Computed values

[r2SCAN+rVV10] tetragonal Rb2PoBr2Cl4 [I4/m, #87]: mean Bader atomic volume of rubidium = 28.8 Å³, mean Bader atomic volume of polonium = 18.9 Å³, mean Bader atomic volume of bromine = 38.6 Å³, mean Bader atomic volume of chlorine = 33.1 Å³
[r2SCAN] tetragonal magnesium titanium rhodium boride (Mg2TiRh5B2) [P4/mbm, #127]: mean Bader atomic volume of magnesium = 5.3 Å³, mean Bader atomic volume of titanium = 9.1 Å³, mean Bader atomic volume of rhodium = 18.9 Å³, mean Bader atomic volume of boron = 7.5 Å³
[r2SCAN] monoclinic nickel cobalt selenide (NiCoSe4) [P2_1/c, #14]: mean Bader atomic volume of nickel = 11.5 Å³, mean Bader atomic volume of cobalt = 11.1 Å³, mean Bader atomic volume of selenium = 20.8 Å³
[r2SCAN] rhombohedral Ca-Y-In compound Ca2Y2In3 [R-3m, #166]: mean Bader atomic volume of calcium = 17.8 Å³, mean Bader atomic volume of yttrium = 20.3 Å³, mean Bader atomic volume of indium = 45.6 Å³
[r2SCAN] monoclinic Fe-Ni compound FeNi2 [C2/m, #12]: mean Bader atomic volume of iron = 10.4 Å³, mean Bader atomic volume of nickel = 11.3 Å³
[r2SCAN] monoclinic silver manganese sulfide (Ag2MnS3) [Cc, #9]: mean Bader atomic volume of silver = 20.9 Å³, mean Bader atomic volume of manganese = 12.0 Å³, mean Bader atomic volume of sulfur = 25.3 Å³
[r2SCAN] tetragonal Rh-Cu-In compound Rh5CuIn4 [P4/mmm, #123]: mean Bader atomic volume of rhodium = 17.4 Å³, mean Bader atomic volume of copper = 11.3 Å³, mean Bader atomic volume of indium = 14.6 Å³
[r2SCAN] tetragonal iron cobalt indium carbide (FeCo2InC) [P4/mmm, #123]: mean Bader atomic volume of iron = 10.6 Å³, mean Bader atomic volume of cobalt = 11.1 Å³, mean Bader atomic volume of indium = 15.8 Å³, mean Bader atomic volume of carbon = 8.7 Å³
[r2SCAN] hexagonal Zr-Nb compound Zr5Nb [P-62m, #189]: mean Bader atomic volume of zirconium = 21.1 Å³, mean Bader atomic volume of niobium = 29.6 Å³
[r2SCAN+rVV10] Tl2Ag2SnTe4 [Fmm2]: mean Bader atomic volume of thallium = 30.0 Å³, mean Bader atomic volume of silver = 21.2 Å³, mean Bader atomic volume of tin = 23.5 Å³, mean Bader atomic volume of tellurium = 37.5 Å³
[r2SCAN+rVV10] monoclinic C20H28MgNa2O26 [C2/m, #12]: mean Bader atomic volume of sodium = 8.8 Å³, mean Bader atomic volume of magnesium = 4.6 Å³, mean Bader atomic volume of hydrogen = 2.2 Å³, mean Bader atomic volume of carbon = 7.6 Å³, mean Bader atomic volume of oxygen = 17.6 Å³
[r2SCAN+U] SrCa7Mn6Fe2O24 [Amm2]: mean Bader atomic volume of strontium = 14.3 Å³, mean Bader atomic volume of calcium = 11.1 Å³, mean Bader atomic volume of manganese = 6.5 Å³, mean Bader atomic volume of iron = 6.5 Å³, mean Bader atomic volume of oxygen = 11.6 Å³